Calculated properties

formula; symmetry; system; functional; remark; result
Nb4N3; I4/mmm; Pd migration by the vacancy mechanism, on Nb's site, paired with a vacancy of Nb; PBEsol on r2SCAN geometries; not checked against measurements; solute–vacancy binding energy (positive = attractive) 0.33 eV
interstitial In in amorphous TiB2; -; relaxed from the largest voids, site-averaged; PBEsol on r2SCAN geometries; "the same calculation in r2SCAN missed its lab check; a learned potential made the glass; an estimate, as the glass settled further at some sites; some hops end in hardly any well; the glass settled further at some sites; single hops understate the barrier to diffusion"; E_sol(TS) of the lowest-barrier hop, ref. bulk In 4.44 eV
thermal ALD of rhodium on Rh(100) with [RhCl(CO)2]2 as the precursor and O3 as the co-reactant; -; doses: 10 Pa for 2 s then 100 Pa for 10 s, with 5 s purges; a mean-field microkinetic model on r2SCAN+rVV10//rev-vdW-DF2 (worse than guessing on published processes); "this model missed its lab check; the model has no sink for the precursor's carbon, so any that stays limits growth; saturation is unsure, as dense layers rebuild the surface; self-limited growth"; "net growth per cycle (GPC) of Rh at 200 °C 10 atoms/nm²; net growth per cycle (GPC) of Rh at 300 °C 12 atoms/nm²"
amorphous In-Ga-Zn oxide (In:Ga:Zn = 2:1:1); -; defect-free; r²SCAN; "such values missed their lab check, which had only other elements; a learned potential made the glass"; "ensemble average of the mean ¹¹⁵In C_Q magnitude over 8 quenched structures 197 MHz; minimum over 8 quenched structures of the average absolute quadrupolar coupling C_Q for ¹¹⁵In 183 MHz; site-averaged absolute QCC (C_Q) of In-115, maximum among 8 quenched structures 209 MHz; 1σ scatter of the mean quadrupole coupling constant magnitude C_Q of ¹¹⁵In over 8 quenched samples 9 MHz"
the reactant complex of the gas-phase oxidative addition Rh(acac) + HF → RhH(acac)F; -; "triplet; acac: acetylacetonate"; ωB97X-D3(BJ); a ground state's spin is unsure; entropy minus the summed entropies of the isolated reactants, all at 1 bar and 298 K -123.6 J/(mol K)
α-Al2O3; R-3c; F on O's site next to interstitial H, net spin 1 μB at charge -1 and 0 μB at charge -2, in a metastable form at charge -1; HSE06 + one-dimensional multiphonon theory; "one charge is never the lowest (negative U); it has rearranged away from the named sites; such values missed their lab check badly, and real capture can be far faster"; "direct nonradiative multiphonon electron capture cross section at T = 300 K, initial charge state -1 4.4e-18 cm²; direct nonradiative multiphonon electron capture cross section at T = 150 K, initial charge state -1 1.6e-19 cm²; direct nonradiative multiphonon electron capture cross section at T = 450 K, initial charge state -1 2.5e-17 cm²; C_n (300 K, direct multiphonon capture, defect charge q = -1 before capture) 8.3e-11 cm³/s; local Arrhenius activation energy of the electron-capture cross-section σ_n at about 300 K, trap charge -1 before capture 0.12 eV"
bulk AlP (F-43m) in which Te substitutes for 6.25% of the P (N_Te = 1.5×10²¹ cm⁻³); -; periodically repeated neutral dopants, lattice constants fixed at the undoped r2SCAN values, no SOC; LAK on r2SCAN geometries; not checked against measurements; "shift of the lowest split CBM level upon doping -0.390 eV; spectral weight (split conduction band edge, lowest level) 33 %; dopant-induced shift of the second-lowest CBM sublevel 0.029 eV; unfolded spectral weight of the second-lowest component of the split conduction band minimum 66 %"
Si52N56H16 model of Si-rich a-SiN:H with 13% hydrogen content; -; reaction Si-Si + HCl → Si-Cl + H-Si of one molecule with one Si-Si bond, one typical site, d(Si–Si) = 2.28 Å, attacked Si bound to 2 N + 2 Si, leaving Si to 2 N + 2 Si, ∠(attacked–leaving–neighbor) = 86°, 102°, 119°; rev-vdW-DF2 on r2SCAN+rVV10 geometries; "barely checked against measurements; the glass is a bond-switching model; other bonds change too; probably about 0.2 eV too low, to judge by coupled cluster on molecules; the highest of 2 saddles; the attacked bond doesn't fully break"; "transition-state energy relative to the gas-phase molecule and pristine glass 1.24 eV; activation energy E_a from the lowest-energy pre-reaction state at the bond 1.04 eV"
β-Si3N4; P63/m; Hf on Si's site next to O on N's site, charge 0, spin 1/2, on the N site with 3 Si at a mean 1.73 Å, about Cs symmetry, nucleus: Hf with 4 N at 1.99 to 2.61 Å and 1 O at 2.08 Å, part of the defect and with the most spin; HSE; this charge is never the stable one; "net spin within the atom's Voronoi cell 0.466 electrons; local s-channel spin population (PAW-sphere projection) 0.003 electrons; atomic p spin population ρ_p (PAW sphere) 0.005 electrons; atomic d spin population ρ_d (PAW sphere) 0.392 electrons"
Si (elemental silicon); -; substitutional C impurity neighboring a substitutional Sb impurity, total magnetic moment 1 μB for q = 0 and 0 μB for q = -1; HSE; such values missed their lab check; "lattice relaxation energy in charge state 0, starting from the relaxed structure of charge state -1 0.21 eV; Huang–Rhys factor S for relaxation in charge state 0 from the geometry of charge state -1 8.5; effective phonon energy ħΩ in charge state 0, along the 0/-1 configuration coordinate 24 meV; lattice relaxation energy in charge state -1, starting from the relaxed structure of charge state 0 0.18 eV; Huang–Rhys factor S for relaxation in charge state -1 from the geometry of charge state 0 6.6; effective phonon energy ħΩ in charge state -1, along the 0/-1 configuration coordinate 27 meV"
lone Mo adatom on biaxially stretched graphene (1.5% tensile strain); -; -; r2SCAN+rVV10; functionals disagree on its spin; "minimum adatom–C distance at the TS of the lowest-barrier hop 2.51 Å; Δz from the clean surface's topmost atom, at the saddle point of the hop with the lowest activation energy 2.45 Å; Bader charge at the saddle point for the most favorable hop 0.34 e; abs(μ_spin) on the adatom (Hirshfeld, easiest-hop saddle) 5.20 μ_B"
baddeleyite-type hafnium dioxide; -; Sn substitutional on Hf neighboring a Zr substitutional on Hf, charge -1, spin 1/2, about C1 symmetry, nucleus: O with 1 Zr at 2.02 Å, 1 Hf at 2.10 Å and 1 Sn at 2.10 Å, 2.1 Å from the atom with the most spin; r2SCAN on HSE06 geometries; "this charge is never the stable one; in a test radical the isotropic part was over 25% off the all-electron value"; "¹⁷O isotropic hyperfine coupling constant -76.7 MHz; ¹⁷O anisotropic HFCC A_aniso (A∥ = A_iso + 2A_aniso) -8.98 MHz"
Ge(110) surface with each topmost Ge atom bonded to one H atom; -; "etch step (*Ge)(*GeH)GeF2 + HCl(g) → (*GeH)GeClF2 + *GeH (HCl breaking the Ge-Ge back bond; once the site has reacted with 1 HF), computational cell spanning 1.36 nm² in the surface plane"; r2SCAN+rVV10; its k-points omit Γ, so the gap may be too wide; "position of the slab's highest filled level prior to reaction, with the vacuum level set to zero -5.24 eV; energy of the lowest unoccupied state of the initial slab, referenced to vacuum -3.19 eV"
In dangling bond (backed by two As and two O) with added OH near the interface of Al2O3 on In-terminated InAs(001); -; 1.0 Å below interface 1 on the InAs side, top Al2O3/cation-terminated InAs(001) interface; HSE; "one site in one model; the site was built around H, so may be tight; a lower structure may be missing; the passivant also bonds to other atoms; not checked against measurements"; "passivation reaction energy (negative if exothermic) exchanging atoms with O2 molecules and H2 molecules at a Fermi level at mid-gap of InAs -1.44 eV; H2O-based passivation reaction energy with 1/2 H2 by-product (negative if exothermic), Fermi energy at mid-gap of InAs 1.17 eV"
amorphous phase of In-Ga-Zn-O with 3:1:1 cation stoichiometry; -; "O atom (bonded to 2 In and 2 Ga; to 2 In and 1 Ga without the defect; 3.44 Å from the defect) at an O vacancy with one H 3.9 Å away (charge -1; as H on metal; the missing O was bonded to 2 In and 1 Zn; the metals nearest to the vacant site are Ga at 1.1 Å, Zn at 1.8 Å, Zn at 2.0 Å, In at 3.3 Å and Zn at 3.4 Å)"; LAK on r2SCAN geometries; "such values missed their lab check; a learned potential made the glass; it may ionize in a larger cell; metals trap two of the electrons, and in HSE06 such forms are almost never as stable as charge +1"; ¹⁷O QCC (C_Q) 2.29 MHz
amorphous In-Ga oxide (In:Ga = 2:1); -; O atom (neighbours In at 2.08 Å (which has 5 O), In at 2.13 Å (6 O), In at 2.27 Å (6 O), In at 2.47 Å (7 O)), defect-free, quenched sample 8, 1 eV broadening, energy scale calibrated to ZnO's measured peak; LAK with a full core hole on r2SCAN geometries; "not checked against measurements; a learned potential made the glass"; "O K-edge absorption intensity at the top of peak 1 of 4 (as a cross section) 1.06 Mb; oxygen K-edge photoabsorption cross section at peak 2 of 4 0.69 Mb; O K-edge NEXAFS cross section at the 3rd of 4 maxima 0.34 Mb; σ_peak (O K-edge, peak 4 of 4) 0.37 Mb"
hydrogenated amorphous silicon, with 10% H (modelled as H12Si108); -; one Xe atom; r2SCAN on r2SCAN+rVV10 geometries; "not checked against measurements; a learned potential made the glass"; binding energy at the deepest site in the host (free gas as zero, negative if bound, median across 5 cells) 0.80 eV
4H-carborundum; P63mc; P substitutional on Si neighboring an O interstitial defect, 4H polytype, charge -1, Cs symmetry, local vibrational mode: the highest of 5, mostly of atoms other than the defect's O and P, in a phonon gap; HSE06 at r2SCAN's lattice; its lab check passed, but had no case like this; harmonic wavenumber 711 cm⁻¹
cation-codoped polar orthorhombic Hf0.5Zr0.5O2 containing Ge (6.25% of cation sites) and Ce (6.25% of cation sites); -; at zero stress, single quasirandom Hf14Zr14Ge2Ce2O64 supercell without domain walls, tensor axes: 1 long axis, 3 along P (P = 0 in fluorite); r2SCAN+rVV10; not checked against measurements; clamped-film piezoelectric coefficient d33,f along c -5.19 pm/V
rutile SnO2; P42/mnm; vanadium (V, which isn't a vacancy) on Sn's site, in its lowest form at each charge; HSE; "the supercell may bias an open shell's anisotropy; not checked against measurements"; "lowest principal value of the force dipole tensor at defect charge q = 0 (positive when it dilates the crystal) -10.9 eV; P_2 (q = 0), elastic dipole tensor eigenvalue with P_1 ≤ P_2 ≤ P_3 (positive for expansion) -9.6 eV; largest eigenvalue of the defect force-dipole tensor at charge 0 (positive when the defect expands the lattice) -8.6 eV"
a free-standing (011) film of 12 cation layers cut from polar orthorhombic (Pca21) Hf0.5Zr0.5O2; -; polar axis c, Hf and Zr in alternate planes, with 3 H2O taken up on each face and 1 × (H⁺ taken off on the positive face and H⁺ added on the negative face) per 37 Å² cell; r2SCAN on r2SCAN+rVV10 geometries; "not checked against measurements; some molecules are loosely bound and turn easily; sensitive to the arrangement of H"; vacuum level (VL) offset of the +P face with respect to the −P face -0.50 eV
ferroelectric Pca2_1 ZrO2(001) film sandwiched between W-terminated WN(0001) electrodes under short-circuit conditions; -; t_FE = 8 cation layers, WN (NiAs type) strained to the FE, abrupt interfaces, single domain, P referenced to Fm-3m fluorite; TASK on r2SCAN+rVV10 geometries; "not checked against measurements; the electrode is strained by up to 6.8%"; out-of-plane electric field E_z inside the film (negative if antiparallel to P) 1.3 MV/cm
Mo(110) (clean); -; "band of the symmetric Mo-C stretch of C bonded to three Mo, O and W (mixed with the skeletal bend at C bonded to three Mo, O and W; the higher in wavenumber of 2 such; one mode per cell) at the reacting site after the step W(CO)6 → W(CO)5* + CO*, cell covering 1.1 square nanometres"; r2SCAN+rVV10; the product may have lower forms; "average length of the bonds undergoing the stretching vibration 2.242 Å; Cartesian spring constant between the bonded atoms along the internuclear axis 5.1 eV/Å²; contribution of the assigned motion to the band 33 %"
Ir(111), with a quarter layer of O in fcc hollows (2×2); -; "Cl atom (in Cl3MoO; bonded to Mo; one of 2 alike) of reacted MoOCl4 (split into Cl3MoO (on Ir and O) and Cl (on Ir)), coverage 0.98 per nm²"; r2SCAN on r2SCAN+rVV10 geometries; other products may be lower; "ground-state QTAIM charge of Cl -0.45 e; Bader charge on Cl in the core-hole state, including the charge of the hole 0.06 e; Bader electrons gained by the adsorbate upon core-hole creation (overestimates the charge transfer) 0.79; initial-state Cl 2p3/2 CLS range over like atoms (max − min) 0.13 eV"
IrSi (iridium monosilicide); Pnma; vacancy-mediated migration of Pd, Si-site species + V_Si pair, cell setting with b < a < c; PBEsol on r2SCAN geometries; not checked against measurements; solute–vacancy binding energy (positive = attractive) 0.33 eV
amorphous Ga-Zn oxide (Ga:Zn = 2:1); -; "Ga atom (bonded to 4 O; 2.03 Å from the defect) at an O vacancy (charge +2; the missing O was bonded to 2 Ga and 1 Zn; nearest metals Ga at 1.9 Å, Ga at 2.0 Å, Zn at 2.0 Å, Zn at 3.2 Å and Ga at 3.3 Å)"; r²SCAN; "such values missed their lab check; a learned potential made the glass; includes a lasting rearrangement of the glass"; "⁷¹Ga C_Q -17.5 MHz; electric-field-gradient (EFG) asymmetry η 0.64"
F-covered ZrN(100) at a coverage of 9.5 F atoms/nm², starting from the clean surface; -; removal of one surface atom as NF3(g), simulation cell with a 0.84 nm² cross-section parallel to the surface; rev-vdW-DF2//r2SCAN+rVV10; "not checked against measurements; a rebuilt layer, which a real surface needn't reach; an upper bound"; energy required for removal at the least strongly held site found, any ligands being taken from the surface 15.32 eV
Si2H6 adsorbed on Ni-terminated δ-Ni2Si(100) (axes b < a < c) precovered with 5.7 CO per nm²; -; 1.05 nm² cell; rev-vdW-DF2; "an adsorbate has partly split; it may split as it lands"; "minimum adsorbate–surface Si–Ni distance 2.32 Å; shortest Si(adsorbate)–Si(surface) bond length 2.69 Å; minimum adsorbate–surface H–Ni distance 1.53 Å; r_max(Si–H), adsorbate-internal bonds 1.78 Å; Si–Si bond length in the adsorbate 2.92 Å"
CH3CHO adsorbed on the Al/Ru-terminated RuAl(110) surface; -; -; rev-vdW-DF2; this method missed its lab check; "energy of adsorption (negative = exothermic) -1.54 eV; formation energy relative to CH4(g), H2O(g) and H2(g) 1.00 eV"
α-cristobalite SiO2(101) surface with 4.9 single silanol groups per nm²; -; "band of the Si-O stretch of OH bonded to Si (mixed with the motion of the slab's own bonds; the higher in wavenumber of 2 such; one mode per cell) at the reacting site before the step O-HfCl3* + O → O-HfOCl2* + Cl (earlier: HfCl4 binds at O-H and loses Cl as HCl), cell covering 1.6 square nanometres"; r2SCAN+rVV10; not checked against measurements; per-cell infrared absorption intensity for light polarized normal to the surface 6.6 km/mol
HCOOH* on O-precovered Ru(10-15), 8.9 O nm⁻²; -; 1.35 nm² of surface per periodic cell; RPBE//rev-vdW-DF2; "the same calculation in rev-vdW-DF2 missed its lab check on clean surfaces; the search may have missed a lower arrangement of the layer"; energy of adsorption (negative = exothermic) -0.25 eV
amorphous gallium zinc oxide with an atomic Ga:Zn ratio of 5:1; -; O atom (neighbours Ga at 1.83 Å (which has 4 O), Ga at 1.92 Å (5 O), Ga at 2.05 Å (5 O)), quenched structure 6, no defects, broadening of 1 eV, energy axis shifted so the ZnO peak matches experiment; r2SCAN with a full core hole; "not checked against measurements; a learned potential made the glass"; "O K-edge absorption intensity at the top of peak 1 of 3 (as a cross section) 1.29 Mb; oxygen K-edge photoabsorption cross section at peak 2 of 3 0.56 Mb; O K-edge NEXAFS cross section at the 3rd of 3 maxima 0.57 Mb"